DFT results

Formula & Symmetry & Case & Method & Remark & Result \\
\hline
orthorhombic CrWN$_2$ & Amm2, No. 38 & - & r2SCAN & - & density of states at the Fermi level with spin-orbit coupling 0.018 per eV per atom; binding energy per atom relative to free atoms (SOC included) 5.77 eV per atom \\
α-lithium orthoborate & - & substitutional Cl impurity at the O site, site 4e, (x, y, z) = (0.14, 0.17, 0.72), μ limit with the lowest defect E$_{form}$ & r2SCAN with HSE06 band edges & - & defect formation energy with E$_F$ halfway between the VBM and CBM 2.42 eV \\
(1 0 0)-oriented tetragonal Ca$_4$GeSe$_5$ surface & I4, No. 79 & half a layer of GeSe termination above CaSe & r2SCAN+rVV10 & - & surface energy σ 0.6 J/m² \\
orthorhombic VSe$_2$ (vanadium diselenide) & Fmm2, No. 42 & - & r2SCAN+rVV10 & - & E$_{exf}$ per unit area 20.3 meV/Å^2; energy cost per atom of exfoliating a layer 65 meV atom⁻¹; E$_{exf}$ (lower-energy stacking) 21.7 meV/Å^2; ionisation energy of the monolayer 5.93 eV; E$_{vac}$ − E$_{CBM}$ (monolayer) 5.29 eV \\
orthorhombic CdZnO$_2$ & Pna2$_1$, No. 33 & Cd interstitial & DD-RSH-CAM & further charges may be stable & (2+/+) double donor level above the valence band 2.39 eV; (2+/+) double donor level below the conduction band 0.07 eV; (+/0) donor level above the valence band 2.44 eV; (+/0) donor level below the conduction band 0.02 eV \\
TiNb4S8 & P63/mmc & - & r2SCAN & - & calculated band gap E$_g$ 0.0 eV \\
(0 0 1)-oriented monoclinic Sr$_8$Fe$_3$N$_8$ surface & C2/m, No. 12 & N termination above Sr & r2SCAN & - & vacuum work function 2.5 eV \\
rhombohedral Te$_4$O$_9$ & R-3, No. 148 & Te vacancy, Wyckoff site 18f, x = 0.02, y = 0.28, z = 0.58 & r2SCAN+rVV10 with HSE06 band edges & further charges may be stable & (3+/2+) triple donor level above the valence band 0.49 eV; (3+/2+) triple donor level below the conduction band 3.09 eV; (2+/+) double donor level above the valence band 1.12 eV; (2+/+) double donor level below the conduction band 2.45 eV; (+/0) donor level above the valence band 1.20 eV; (+/0) donor level below the conduction band 2.37 eV \\
Ti3WIr2 & Cmmm & (130) surface, ending in half a plane of Ti over WIr2 & r2SCAN & - & half the trace of the surface stress tensor (tensile positive) 2.8 N/m \\
orthorhombic BaSbO(BO$_3$) & Pnma, No. 62 & self-trapped electron polaron & r2SCAN & - & self-trapping energy 1.17 eV; level depth from the CBM (E$_{CBM}$ − E) 3.44 eV; energy cost of the lattice distortion 2.27 eV \\
YV0.375Al0.625O3 & Pnma & random alloy & r2SCAN+U & - & ΔH$_f$ -3.6 eV per atom \\
rhombohedral KSb(PO$_4$)$_2$ & R-3, No. 148 & neutral P vacancy, P-rich & r2SCAN & - & defect formation energy 11.7 eV \\
(2 2 1)-oriented orthorhombic BiMg$_2$VO$_6$ surface & Cmcm, No. 63 & half a layer of O termination above half a layer of O and O & r2SCAN & - & filled surface-state position with respect to the VB maximum 0.42 eV; empty surface state depth below E$_C$ 0.10 eV; half the trace of the surface stress tensor (tensile positive) 0.9 N/m \\
(0 1 0)-oriented orthorhombic Cu$_3$VTe$_2$Se$_2$ surface & Cmm2, No. 35 & half a layer of Cu termination above Se, from the bulk band edges & r2SCAN & - & CBM depth below vacuum 3.7 eV \\
monoclinic CsC$_3$N$_3$Se$_3$ & C2/c, No. 15 & - & r2SCAN+rVV10 & - & E$_{exf}$ per unit area 21.2 meV/Å^2; energy cost per atom of exfoliating a layer 43 meV atom⁻¹; ionisation energy of the monolayer 5.47 eV; E$_{vac}$ − E$_{CBM}$ (monolayer) 3.65 eV \\
(1 0 0)-oriented tetragonal LaPd$_2$Ga$_2$ surface & P4/nmm, No. 129 & LaPd$_2$Ga$_2$ termination above LaPd$_2$Ga$_2$ & r2SCAN & - & outward relaxation of surface La atoms relative to the slab center -0.26 Å; outward relaxation of surface Ga atoms relative to the slab center 0.07 Å \\
alpha-calcium fluoride & - & complex of a substitutional Y impurity at the Ca site and a substitutional La impurity at the Ca site & PBE0 & - & association energy (La$_{\mathrm{Ca}}^{+}$ + Y$_{\mathrm{Ca}}^{+}$ → (La$_{\mathrm{Ca}}$–Y$_{\mathrm{Ca}}$)$^{2+}$, energy cost of separating the pair) -0.53 eV; association energy (La$_{\mathrm{Ca}}^{0}$ + Y$_{\mathrm{Ca}}^{+}$ → (La$_{\mathrm{Ca}}$–Y$_{\mathrm{Ca}}$)$^{+}$, energy cost of separating the pair) 0.14 eV \\
Ca$_3$In$_2$Si$_3$O$_{12}$ garnet & - & substitutional Co impurity at the In site, Δμ at the growth limit of lowest defect ΔH$_f$ & r2SCAN with HSE06 band edges & further charges may be stable & defect formation energy with E$_F$ halfway between the VBM and CBM 0.71 eV \\
Tb2Ti2O5S2 & I4/mmm & S vacancy & r2SCAN with HSE06 band edges & further charges may be stable; 4f levels left out & (2+/+) double donor level above the valence band 1.85 eV; (2+/+) double donor level below the conduction band 0.04 eV; (+/0) donor level below the conduction band 0.01 eV \\
triclinic C$_{16}$H$_{12}$N$_2$O$_8$ & P-1, No. 2 & H vacancy, 2i site, fractional coordinates 0.24, 0.62, 0.99, in equilibrium with the competing phases the host would decompose into & r2SCAN+rVV10 with HSE06 band edges & - & defect formation energy with E$_F$ halfway between the VBM and CBM 0.98 eV \\
θ-alumina & C2/m, No. 12 & O interstitial & HSE06 & further charges may be stable & (0/2-) transition level above the valence band 3.29 eV; (0/2-) transition level below the conduction band 3.30 eV \\
Ru0.75Ti0.25 & P63/mmc & random alloy & r2SCAN & - & ΔH$_f$ -0.2 eV per atom \\
(0 0 1)-oriented tetragonal Ba$_{11}$In$_6$O$_3$ surface & I4/mcm, No. 140 & half a layer of Ba termination above Ba$_3$In$_6$ & r2SCAN & - & vacuum work function 2.3 eV \\
(1 0 0)-oriented orthorhombic Ca$_3$AlP$_3$ surface & Pnma, No. 62 & P termination above Ca & r2SCAN & - & half the trace of the surface stress tensor (tensile positive) 0.8 N/m \\